DFT results

Ga3PAsSb (Pmn21), Be substituting for Ga (next to 1 As, 2 P and 1 Sb), 1 in 12 by r²SCAN (remark: doubtful) => substitution energy 0.55 eV
Al₂Ga₃InAs₆ (P1, #1), Hg_In, 1-in-4 replacement by HSE (remark: doubtful) => substitution energy 1.63 eV
Cu2HgSiSe4 (Pmn21), Ga substituting for Si, 1 in 4 by WC (remark: doubtful: it includes the strain energy of another functional's geometry) => substitution energy -0.25 eV
W₃NbSe₅Te₃ (P3m1, #156), P_Se (site 3 of 5), 1-in-15 replacement by PET-OMAD-S (machine-learned potential) (remark: doubtful: it includes the strain energy of another functional's geometry) => substitution energy 0.86 eV